- monoclinic HfZrBr<sub>4</sub>Cl<sub>4</sub> (#3): PBE+D3(BJ) HfZrCl<sub>8</sub>–HfZrBr<sub>8</sub> mixing energy (P2 endmembers as reference) 0.296 meV atom⁻¹